Computed values

The neutral point defect V_Ga in TmCoGa5 (P4/mmm) (1c position, (x, y, z) = (0.5, 0.5, 0), gallium-rich environment) was studied in r²SCAN, where its formation energy equals 1.09 eV. Within r²SCAN, the V<sub>Ga</sub> defect in beta-Ga<sub>2</sub>O<sub>3</sub> (remark: v_Ga(+1) can rearrange into a lower defect; the host may rearrange around v_Ga(+1); v_Ga can rearrange into a lower defect) is found to have a (1+/1-) charge transition level above the VBM of 0.55 eV.